Computed values

HfNbC2 (space group R3m) by TM => volume 12.0 Å³ per atom
ordered Sr0.5Ca0.5Ag (space group P4/mmm) by MS-B86bl => volume 28.5 Å³ per atom
WRu3Si4 (space group R3) by SevenNet-l3i5 (machine-learned potential) => volume 13.6 Å³ per atom
SiGe4C (space group P3m1) by SCAN => volume 18.9 Å³ per atom